DFT results

| compound | space group | system | functional | remark | equilibrium activation energy Q for diffusion via Ir vacancies in the Ir-rich limit, measured from its lowest-energy site [eV] | activation energy for Si-vacancy-mediated diffusion at equilibrium under Ir-rich conditions, referenced to the most stable site [eV] | activation energy for Ir-vacancy-mediated diffusion at equilibrium under Si-rich conditions, referenced to the most stable site [eV] | equilibrium activation energy Q for diffusion via Si vacancies in the Si-rich limit, measured from its lowest-energy site [eV] |
|---|---|---|---|---|---|---|---|---|
| IrSi | Pnma | dissolved Ni, rich limits set by the pure elements or spontaneous vacancies, ignoring other compounds | optB86b-vdW on r2SCAN geometries | the same calculation in r2SCAN missed its lab check; this route is in doubt | 4.36 | 3.82 | 3.06 | 7.71 |